hexagonal BN (P6₃/mmc), interstitial carbon diffusion, hexagonal, -2 charge state by r²SCAN -> migration barrier (within the (0 0 1) plane) 0.95 eV, upper bound on the migration barrier (in all three dimensions) 2.23 eV